Calculated properties

Mg2Na2AsSb [P4mm, #99] | PET-MAD-S 1.6 (machine-learned potential) | heat of formation -0.72 eV/atom
AlVO4 [C2/m] | r2SCAN | heat of formation -2.85 eV/atom
Ta2GaTiC4 [P2/m, #10] | PET-MAD-S 1.6 (machine-learned potential) | heat of formation -0.37 eV/atom
CuAuMg2 [P4/mmm, #123] | r2SCAN+rVV10 | heat of formation -0.34 eV/atom
TaSnS2Se2 [P3m1] | HSE06+D3(BJ) | heat of formation -0.62 eV/atom
RbLiHgTe2 [I-4m2] | optPBE-vdW | heat of formation -0.77 eV/atom
YLaMg [Cmcm, #63] | r2SCAN-L (remark: doubtful: it includes the strain energy of another functional's geometry) | heat of formation -0.07 eV/atom
AlNaSi [P4/nmm, #129] | LDA | heat of formation -0.11 eV/atom
Al2BaSi2 [P-3m1, #164] | SCAN+rVV10 (remark: doubtful: it includes the strain energy of another functional's geometry) | heat of formation -0.33 eV/atom
Pt2CuAg5 [I4/mmm] | r2SCAN | heat of formation 0.01 eV/atom
RhIrSr2N2 [Pmmm, #47] | SCAN+rVV10 | heat of formation -0.70 eV/atom
SnCa6S8 [Fm-3m, #225] | HSE06 (remark: doubtful: it includes the strain energy of another functional's geometry) | heat of formation -1.92 eV/atom